formula; symmetry; case; theory; result
BaRu2O8; C2/m; (110) slab, 4.7 Å thick layer; GGA-PBEsol; "density of states N(E) averaged over approximately E_F ± 0.2 eV 0.766 states/eV per atom; spin polarization P close to the Fermi level 81.54 %; max. atomic spin moment m_s 0.408 μ_B"
SrFeB; P4/nmm; (100) surface, 7.4 Å film; r²SCAN; "density of states N(E) averaged over approximately E_F ± 0.2 eV 0.711 states/eV per atom; spin polarization P close to the Fermi level -7.46 %; max. atomic spin moment m_s 1.936 μ_B"
TiNb2Cu; P4mm; -; optB88-vdW; "density of states N(E) averaged over approximately E_F ± 0.2 eV 0.968 states/eV per atom; average electron speed at the Fermi level 3.284 10⁵ m/s"
SrMgPdSi2; I-4m2; -; GGA-PBEsol; "density of states N(E) averaged over approximately E_F ± 0.2 eV 0.317 states/eV per atom; G_Hill 50.19 GPa; VRH-averaged elastic modulus E 125.0 GPa; elastic stiffness coefficient c11 132.5 GPa; elastic stiffness coefficient c12 45.78 GPa; elastic stiffness coefficient c13 56.40 GPa"